Computed values

| formula | space group | method | result | lab value |
|---|---|---|---|---|
| BaLaMnO4 | I4mm | HSE06 | computed bandgap energy 0.00 eV | - |
| CuGeO3 | Pbam | r2SCAN shifted to the HSE06 gap | static index of refraction (electronic only) 1.83; electronic dielectric constant 3.35; refractive index at 589 nm 1.87; birefringence Δn at long wavelengths 0.153; optical anisotropy Δn (589 nm) 0.176; Abbe number 32 | CuGeO3 (Pmma): electronic permittivity = 3.5 (along x) |